Computed values

Within r²SCAN+rVV10, Mo8Cr [I4/mmm] is found to have a G-modulus of 128 GPa and a Young's modulus (Y) of 330 GPa.
Al₈In₃MnSb₁₂ [No. 1] was studied in r²SCAN+rVV10, where its G-modulus equals 21 GPa and its Young's modulus (Y) equals 56 GPa.
Sr16Mn7GeMo8O48 [P-1] was studied in r²SCAN+U, where its G-modulus equals 60 GPa and its Young's modulus (Y) equals 156 GPa.
Within r²SCAN+rVV10, CsNiS₃C₃N₃ [No. 14] is found to have a G-modulus of 9 GPa and a Young's modulus (Y) of 23 GPa.
Mn₂WB [No. 63] was studied in r²SCAN+rVV10, where its G-modulus equals 171 GPa and its Young's modulus (Y) equals 420 GPa.
spinel In₅CuS₈ was studied in r²SCAN+rVV10, where its G-modulus equals 29 GPa and its Young's modulus (Y) equals 77 GPa.
SnRh₂U [No. 62] was studied in r2SCAN meta-GGA, where its G-modulus equals 39 GPa and its Young's modulus (Y) equals 109 GPa.
AuPd₆Zr [No. 123] was studied in DFT (PBEsol), where its G-modulus equals 66 GPa and its Young's modulus (Y) equals 177 GPa.